Compound & Space group & Theory & Result \\
\hline
rhombohedral MoB₆O₁₂ & R3̄, No. 148 & r²SCAN & density 2.92 g/cm3; decomposition energy ΔEd (compound minus competing phases) 71 meV atom⁻¹; atomization energy per atom 6.42 eV atom⁻¹ \\
TlMgF₃ fluoroperovskite & - & r²SCAN+rVV10 & formation enthalpy -3.12 eV atom⁻¹ \\